compound; space group; system; method; remark; result
amorphous In-Ga-Zn oxide (In:Ga:Zn = 2:1:1); -; hydroxyl's H at interstitial H (charge +1); LAK on r2SCAN geometries; "such values missed their lab check, which had only other elements; a learned potential made the glass; some sites aren't minima in HSE06; some sites include a lasting rearrangement of the glass"; "avg. absolute ²H QCC (C_Q, 33 sites) 0.232 MHz; minimum magnitude of the ²H quadrupolar coupling constant C_Q over 33 sites 0.137 MHz; max. absolute ²H QCC (C_Q, 33 sites) 0.300 MHz; 1σ variation over 33 sites in the unsigned ²H NMR quadrupolar coupling C_Q 0.049 MHz; absolute ²H quadrupole coupling constant C_Q, averaged over the 7 sites where the attached O is coordinated by 2 In and 1 Zn 0.233 MHz; mean abs(C_Q) of ²H over 8 sites where the attached O is coordinated by 3 In 0.256 MHz"
zinc-blende gallium arsenide; F-43m, no. 216; Rh interstitial, energetically preferred configuration in each charge state; hybrid DFT (HSE06); -; "(0/-) level relative to the valence band maximum 1.03 eV; pressure coefficient of the energy separation from the VBM up to the (0/-1) level 8 meV/GPa; pressure coefficient of EC − ε(0/-1) 109 meV/GPa"
non-crystalline Ga-Zn oxide of metal composition Ga:Zn = 5:1; -; "O atom (of a hydroxyl; neighbours Ga at 1.89 Å (which has 4 O), Ga at 1.90 Å (4 O); H at 0.991 Å; 0.99 Å from the defect) at interstitial H (charge +1; as a hydroxyl; nearest metals Ga at 2.4 Å, Ga at 2.5 Å, Ga at 2.7 Å, Ga at 3.1 Å and Ga at 3.4 Å)"; r2SCAN with a full core hole; "such values missed their lab check; a learned potential made the glass; includes a lasting rearrangement of the glass"; "chemical shift of the O K absorption edge onset vs. the same atom with the defect absent 1.66 eV; O K-edge XAS centroid shift vs. the same atom in the defect-free structure 0.86 eV"
amorphous Ga-Zn oxide (Ga:Zn = 2:1); -; "O atom (bonded to 2 Ga and 2 Zn; 2.68 Å from the defect) at interstitial H (charge -1; as H on metal; nearest metals Ga at 1.7 Å, Zn at 1.8 Å, Ga at 2.2 Å, Zn at 3.0 Å and Ga at 3.1 Å)"; DFT (r2SCAN); "such values missed their lab check; a learned potential made the glass; usually not the lowest form at this charge"; "¹⁷O QCC (C_Q) -1.94 MHz; η (EFG) 0.86"
amorphous In-Ga-Zn-O (In:Ga:Zn = 5:1:6); -; O atom (bonded to 3 In and 1 Ga at 1.87 to 2.43 Å), defect-free quenched configuration #7; LAK on r2SCAN geometries; "such values missed their lab check; a learned potential made the glass"; ¹⁷O QCC (C_Q) -3.49 MHz
HfO2; Pca21; F on O's site next to Si on Hf's site, charge +1, at a 3-fold site of O, C1 symmetry, local vibrational mode: the highest of 3; DFT (r2SCAN); its lab check passed, but had no case like this; "harmonic wavenumber 978 1/cm; harmonic wavenumber for ²⁸Si → ³⁰Si isotopic substitution at the Si atom of the defect 964 1/cm; ω_harm (¹⁶O→¹⁸O, one O at 1.62 Å from defect Si) 961 1/cm"
extra Mo atom in ordinary-density amorphous SiO2 built by bond switching; -; charge state q = +2, electron chemical potential at midgap, average over the cells' most stable sites; r2SCAN+rVV10 on r2SCAN geometries; "not checked against measurements; the glass is a bond-switching model"; "solution energy with respect to elemental bulk Mo 4.91 eV; insertion energy relative to an isolated Mo atom -1.07 eV"
cubic Cu2O (cuprous oxide); Pn-3m, no. 224; H interstitial, charge 0, D2d symmetry, local vibrational mode: the highest of 2 found about its light atoms; PBEsol at r2SCAN's lattice; -; harmonic wavenumber 1098 1/cm
α-arsenic triselenide; -; O interstitial, dopant-favourable growth limit, μ_O − μ_O(elemental) = -1.94 eV; r2SCAN+rVV10 with HSE06 band edges; "a lower state may be missing; the guest may have taken a host atom's site; not checked against measurements"; E_form at the VBM (q = +2) 0.47 eV
ZnH(C2H5) + SiH4 → ZnH2 + SiH3CH2CH3 (gas-phase ligand exchange); -; -; CCSD(T)//ωB97X-D3(BJ); "not checked against measurements; its basis overbinds saddles with such heavy atoms, so the barrier is probably too low"; enthalpy of activation at 298 K (singlet pathway, from separated reactants) 122.9 kJ/mol
amorphous InGaZnO4 with OH (rearranged, 5.2 HCl adsorbed per nm²); -; lateral cell area of 1.16 nm²; r2SCAN+rVV10; "a rebuilt layer, which a real surface needn't reach; from a provisional projection; one patch of a glass that a learned potential made"; "mean ICOHP for H-O pairs where the added H binds to 1 O -8.96 eV; average H–O ICOBI of added H atoms coordinated to 1 O 0.72"
atomic Cl adsorbed on Si-terminated C54-TiSi2(111) precovered with 3.9 (Cp) per nm²; -; simulation cell of 1.82 nm² in the surface plane; r2SCAN+rVV10//rev-vdW-DF2; "the same calculation in rev-vdW-DF2 missed its lab check on clean surfaces; the surface itself rearranges; the layer has a lower arrangement that the search missed"; surface binding energy of the adsorbate, Eb (negative if bound) -3.33 eV
orthorhombic NiSi (nickel monosilicide); Pnma, no. 62; Rh diffusion via vacancies, initial Rh substitution on the Si sublattice with an Si vacancy, most stable pair places Rh on a Ni site, setting b < a < c; PBEsol on r2SCAN geometries; "the same calculation in r2SCAN missed its lab check; may not be converged with the cell's size; an upper bound"; diffusion activation energy at constant vacancy concentration 0.55 eV
GaN(10-10), clean surface; -; "band of the antisymmetric Si-C stretch of CH3 bonded to Si (mixed with the rock of CH3 bonded to Si; the higher in wavenumber of 2 such; 2 modes per cell) at the reacting site after the step SiMe3(NMe2) → SiMe3* + NMe2*, lateral cell size 1.0 nm²"; r2SCAN+rVV10; "not checked against measurements; the product may have lower forms"; IR intensity per cell with the field normal to the surface 0.5 km/mol
4-layer GaSe with stacking sequence AbbA-BccB-CaaC-AccA; -; stacking sequence read from the bottom up, capital letters denote anions; DFT-LDA; not checked against measurements; "valence band edge referenced to the upper vacuum level -5.353 eV; E_CBM w.r.t. the vacuum above the top surface -4.158 eV"
C diffusion along the Rh(111)/N-terminated WC-type TaN(0001) coincidence interface; -; 16:13 surface unit cells, twist angle 13.9°, in-plane strain in TaN of 1.5% and 1.5%; RPBE; "the same calculation in r2SCAN missed its lab check; an idealized interface"; "activation energy for diffusion along [-101] (including any defect formation energy) 1.42 eV; activation energy for diffusion along [1-21] (including any defect formation energy) 1.42 eV; minimum activation energy over directions, referenced to bulk diffusion -0.12 eV; Qgb,min − Q_bulk + E_seg -0.49 eV"
hexagonal lanthanum oxide; -; substitutional Fe on the La site, overall spin moment 5 μB when the defect charge is 0, 4 μB when it is -1; HISS; "the carrier changes its orbital on the way; one vibration describes it poorly; the host also self-traps holes; such barriers missed their lab check, and real ones can be far lower"; "classical h⁺ capture barrier (CCD curve crossing, q_initial = -1) 0.91 eV; Marcus barrier for hole capture in charge state -1 0.45 eV"
CH3CH2I adsorbed on Ru(0001) precovered with 1,5-cyclooctadiene at 1.3 molecules per nm²; -; 1.59 nm² cell, cod: 1,5-cyclooctadiene; r2SCAN+rVV10//rev-vdW-DF2; the same calculation in rev-vdW-DF2 missed its lab check on clean surfaces; surface binding energy of the adsorbate, Eb (negative if bound) -1.40 eV
HfZrO4; Pc; La on Hf's site next to Ti on Hf's site, polar orthorhombic phase, Hf and Zr in alternate (001) planes, charge 0, spin 1/2, about C1 symmetry, nucleus: O with 2 Hf at 2.05 to 2.13 Å and 1 Zr at 2.18 Å, 2.68 Å from the atom with the most spin; r2SCAN on HSE06 geometries; a lower, rearranged state exists; "¹⁷O CQ 0.82 MHz; atomic spin population (Voronoi partitioning) 0.051 electrons"
RhH(CO)4* → RhH(CO)3* + CO* on NH/Rh(111) (NH precoverage = 6.0 nm⁻²); -; simulation cell of 1.01 nm² in the surface plane; harmonic transition-state theory on r2SCAN+rVV10//rev-vdW-DF2; "the same calculation in rev-vdW-DF2 missed its lab check on clean surfaces' barriers; no saddle, as the path falls straight to the products; the slab's lower magnetic state isn't used; may be too fast, as any rise to the separated fragments isn't counted"; base-10 logarithm of the reaction probability per incident gas molecule at 300 °C, if not blocked by the layer 0.0
β-Si3N4; P63/m; Hf on Si's site next to a vacancy of N, charge -2, spin 1/2, on the N site with 3 Si at a mean 1.74 Å, about Cs symmetry, nucleus: Si with 4 N at 1.68 to 1.75 Å, 3.03 Å from the atom with the most spin, mean of 2 alike; hybrid DFT (HSE06); the isotropic part lacks core polarization; "isotropic HFCC of ²⁹Si -9.51 MHz; b(²⁹Si) (A∥ = a + 2b) -0.58 MHz"
tetragonal magnesium fluoride; -; W interstitial; hybrid DFT (HSE06); "a lower state may be missing; spin-orbit coupling matters here, and is left out; less sure for a partly filled d or f shell; a charge may not be stable; the host's gap may be too narrow; this method missed its lab check"; "(3+/2+) level relative to the valence band maximum 6.04 eV; (3+/2+) level's depth below the conduction band minimum 3.43 eV; (2+/+) level relative to the valence band maximum 6.24 eV; (2+/+) level's depth below the conduction band minimum 3.22 eV; (-/2-) level relative to the valence band maximum 9.36 eV; (-/2-) level's depth below the conduction band minimum 0.11 eV"
amorphous In-Ga-Zn oxide (In:Ga:Zn = 3:1:2); -; "O atom (bonded to 3 In and 1 Ga; to 2 In and 1 Ga without the defect; 2.97 Å from the defect) at an O vacancy with one H 2.3 Å away (charge -1; as H on metal; the missing O was bonded to 3 In and 1 Ga; the metals nearest to the vacant site are Ga at 1.8 Å, In at 2.1 Å, In at 2.3 Å, In at 2.7 Å and Zn at 3.0 Å)"; HSE06 on r2SCAN geometries; "such values missed their lab check; a learned potential made the glass; the structure isn't a minimum in HSE06; it may ionize in a larger cell; metals trap two of the electrons, and in HSE06 such forms are almost never as stable as charge +1"; ¹⁷O QCC (C_Q) 2.88 MHz
gaseous Ti(tBu)Cl3; -; name: (tert-butyl)trichlorotitanium; G0W0@ωB97X-D3(BJ)//ωB97X-D3(BJ); not checked against measurements; "electron binding energy of occupied level 13, numbered downward from the highest with degenerate levels taken together 18.5 eV; electron binding energy of occupied level 14, numbered downward from the highest with degenerate levels taken together 22.9 eV; electron binding energy of occupied level 15, numbered downward from the highest with degenerate levels taken together 24.3 eV; electron binding energy of occupied level 16, numbered downward from the highest with degenerate levels taken together 24.7 eV; electron binding energy of occupied level 17, numbered downward from the highest with degenerate levels taken together 25.7 eV"
the reaction RuCl2(CO)3* → RuCl(CO)3* + Cl* on Ru/Si-terminated CsCl-type RuSi(110) precovered with 3.1 N(CH3)2 per nm²; -; 0.97 nm² cell; harmonic transition-state theory on r2SCAN+rVV10//rev-vdW-DF2; "the same calculation in rev-vdW-DF2 missed its lab check on clean surfaces' barriers; the barrier may be too high, as the path starts above the reactants' lowest state; the surface itself rearranges; may be too fast, as any rise to the separated fragments isn't counted"; base-10 logarithm of the reaction probability per incident gas molecule at 300 °C, if not blocked by the layer 0.0
transition state of the gas-phase oxidative addition Cu(acac) + H2O → CuH(acac)(OH); -; "singlet path; acac: acetylacetonate"; ωB97X-D3(BJ); -; "bond-breaking O···H distance 1.69 Å; O–H Mayer BO (bond being broken) 0.21; incipient Cu–O bond distance 1.80 Å; Mayer bond order of the incipient Cu···O bond 0.89; incipient Cu–H bond distance 1.42 Å; Mayer bond order of the incipient Cu···H bond 0.70"
amorphous In2O3; -; "H atom (of a hydroxyl; nearest O at 0.967 and 2.26 Å; its O has In at 2.28 Å (which has 7 O), In at 2.35 Å (6 O), In at 2.58 Å (4 O)) at interstitial H (charge -1; as a hydroxyl; nearest metals In at 2.6 Å, In at 2.7 Å, In at 2.7 Å, In at 2.9 Å and In at 2.9 Å)"; HSE06 on r2SCAN geometries; "such values missed their lab check, which had only other elements; a learned potential made the glass; metals trap two of the electrons, and in HSE06 such forms are almost never as stable as charge +1; includes a lasting rearrangement of the glass"; "NQCC C_Q for ²H 0.303 MHz; η (EFG) 0.03"
sublimation Mg2(hmds)2(C7H12N3)2(s) → Mg2(hmds)2(C7H12N3)2(g) (C7H12N3 has SMILES C1CN=C2[N-]CCCN2C1); -; molecular crystal, space group Pbca, 4 formula units per primitive cell, an ordered model of a disordered crystal; PBE0-D4//rev-vdW-DF2; the same calculation in rev-vdW-DF2 missed its lab check on differences between like compounds; "electronic sublimation energy (no vibrational corrections) 168.2 kJ/mol; ΔH_sub(298 K) estimated as ΔE_static − 2RT 163.2 kJ/mol; D4 term of the sublimation energy excluding zero-point and thermal effects 193.6 kJ/mol"
TiSi; Pnma; Br trapped at a vacancy of Si, Br next to 5 Ti and 2 Si; DFT (r2SCAN); -; "Br Bader charge -0.91 e; QTAIM atomic basin volume of Br 19.5 Å^3"
alpha-alumina; -; substitutional Mg on the Al site complexed with substitutional C on the Al site, charge +2, spin 1, about C1 symmetry, nucleus: O with 4 Al at 1.88 to 2.05 Å, 4.47 Å from the atom with the most spin; DD-PBE0 on HSE06 geometries; -; "¹⁷O hyperfine coupling (Axx + Ayy + Azz)/3 -15.1 MHz; anisotropic part b of the ¹⁷O hyperfine interaction (A∥ = a_iso + 2b) -14.0 MHz; ¹⁷O CQ -1.02 MHz; atomic spin population (Voronoi partitioning) 0.159 electrons"
non-crystalline In-Ga oxide of metal composition In:Ga = 3:1; -; In atom (bonded to 5 O at 2.11 to 2.22 Å), defect-free quenched configuration #6; r2SCAN with semicore states; "such values missed their lab check, which had only other elements; a learned potential made the glass"; C_Q(¹¹⁵In) 232 MHz
parallel bilayer of CdCl2 midway between AbC AbC and AbC BcA stacking; -; stacking sequence read from the bottom up, capital letters denote anions; optB86b-vdW; not checked against measurements; "ΔE relative to AbC AbC stacking 13.90 meV per unit cell; vertical distance between the nearest atomic planes of adjacent layers 3.076 Å"